Calculated properties

- V3Sb2Se3 [P-62m, No. 189]: SevenNet-0 (machine-learned potential) (remark: without LO-TO splitting) highest phonon wavenumber at q = 0 (without LO–TO splitting) 220 cm-1
- CdZnPF [P-6m2, No. 187]: PET-MAD-S 1.6 (machine-learned potential) (remark: without LO-TO splitting) highest phonon wavenumber at q = 0 (without LO–TO splitting) 364 cm-1